DFT results

| Crystal | Space group | Case | Method | Remark | Hole mass (harmonic mean over directions) [m_e] |
|---|---|---|---|---|---|
| InGaZnO4 | R3m | -1.5% uniaxial strain along [0001] | DFT-PBEsol | doubtful | 1.024 |
| rock-salt NaBr | Fm-3m | - | PBEsol+SOC | - | 0.905 |